First-principles data

formula & functional & remark & E(substitutional Si) − E(most stable Si state there) [eV] & relative stability of the Si_Rh–V_Rh pair (energy above the most stable Si state there) [eV] \\
\hline
silicon diffusion in bulk face-centered cubic rhodium & PBEsol & the same calculation in r2SCAN missed its lab check & 0.00 & 1.93 \\